DFT results

Within SevenNet-l3i5 (machine-learned potential), trigonal NbMo7N8 [P3m1] (-3% uniaxial strain along [0001]) is found to have an energy relative to the unstrained cell of 11.62 meV/atom and a uniaxial stress, positive in tension of -11.30 GPa. beta-cristobalite SiO2 [I-42d] (-0.5% biaxial strain in the (001) plane) was studied in non-SCC DFTB (tight binding), where its energy relative to the unstrained cell equals 0.085 meV/atom and its mean in-plane stress, positive in tension equals -0.188 GPa.